First-principles data

We ran r2SCAN meta-GGA on a H interstitial defect (H_i) in zinc-blende boron phosphide (F-43m) (remark: this charge state isn't settled) and found that its distance from the H atom to its nearest neighbour, B (charge +1) is 1.26 Å and its distance from the H atom to its nearest neighbour, B (charge 0) is 1.22 Å. When interstitial H in B4C (Cm) is calculated with DD-RSH-CAM, the distance from the H atom to its nearest neighbour, B (charge +1) is 1.24 Å and the distance from the H atom to its nearest neighbour, B (charge -1) is 1.15 Å. We ran DD-RSH-CAM on H on N's site in Al7BN8 (Cm) (an ordered alloy, on the 2a site with 1 B + 3 Al neighbours at a mean 1.83 Å) and found that its distance from the H atom to its nearest neighbour, B (charge -2) is 1.20 Å and its displacement of the H atom from the lattice site (charge -2) is 0.78 Å.